(benzene)(1,3-cyclohexadiene)ruthenium adsorbed on W(110), with half a layer of O in threefold hollows (2×1), adsorbed as the whole molecule, 0.88 per square nanometre by r2SCAN+rVV10 (remark: partly dissociated, with a bond stretched by over 18%; at best metastable, as a reacted form is lower in r2SCAN+rVV10) → d_min(Ru_ads-W_surf) 2.74 Å, d_min(C_ads-W_surf) 2.27 Å, d_min(Ru_ads-O_surf) 2.23 Å, d_min(H_ads-W_surf) 2.21 Å, largest change in ruthenium-carbon bond length on adsorption 1.795 Å, largest Δd(C-C) on adsorption 0.068 Å